## Sr3Ca3As4P2 (P-62m)
r²SCAN+rVV10 and r²SCAN results
longitudinal piezoelectric e constant maximised over direction: 0.15 C/m2
piezoelectric coefficient d33 maximized over crystal orientation: 2.8 pC/N
max. shear d coefficient: 5.6 pC/N
absolute value of the hydrostatic piezoelectric charge coefficient: 0.0 pC/N
maximum longitudinal g coefficient: 32.4 mV m/N
square of the maximum thickness-mode electromechanical coupling factor: 0.3 %

## Gd3ZnAlS7 (P6_3)
r²SCAN and HSE06 results
longitudinal piezoelectric e constant maximised over direction: 1.02 C/m2
piezoelectric coefficient d33 maximized over crystal orientation: 16.8 pC/N
max. shear d coefficient: 16.7 pC/N
absolute value of the hydrostatic piezoelectric charge coefficient: 8.7 pC/N
maximum longitudinal g coefficient: 125 mV m/N
square of the maximum thickness-mode electromechanical coupling factor: 9.8 %

## ZnMnSe2 (P3m1)
r²SCAN and PBEsol+U results
longitudinal piezoelectric e constant maximised over direction: 0.12 C/m2
piezoelectric coefficient d33 maximized over crystal orientation: 2.9 pC/N
max. shear d coefficient: 5.2 pC/N
absolute value of the hydrostatic piezoelectric charge coefficient: 0.5 pC/N
maximum longitudinal g coefficient: 34.2 mV m/N
square of the maximum thickness-mode electromechanical coupling factor: 0.2 %

## Ti3Ni4Bi4 (I-42m)
r2SCAN results
longitudinal piezoelectric e constant maximised over direction: 0.65 C/m2
piezoelectric coefficient d33 maximized over crystal orientation: 5.9 pC/N
max. shear d coefficient: 10.3 pC/N
absolute value of the hydrostatic piezoelectric charge coefficient: 0.0 pC/N
maximum longitudinal g coefficient: 22.4 mV m/N
square of the maximum thickness-mode electromechanical coupling factor: 0.9 %